{"compound": "isolated Cu adatom on two pseudomorphic Co layers grown on Cu(100)", "method": "r2SCAN+rVV10", "remark": "this method missed its lab check on metal adatoms; the added element's arrangement is assumed", "adatom adsorption energy, E_ads = E(slab+atom) − E(slab) − E(atom) [eV]": -3.431}
{"compound": "adsorbed Cu monomer on a pseudomorphic Pt double layer on Ru(0001)", "method": "PBEsol", "remark": "the same calculation in r2SCAN+rVV10 missed its lab check on metal adatoms; the added element's arrangement is assumed", "adatom adsorption energy, E_ads = E(slab+atom) − E(slab) − E(atom) [eV]": -3.495}
{"compound": "Sn adatom on Mo(110)", "method": "RPBE", "remark": "the same calculation in r2SCAN+rVV10 missed its lab check on metal adatoms", "adatom adsorption energy, E_ads = E(slab+atom) − E(slab) − E(atom) [eV]": -3.858}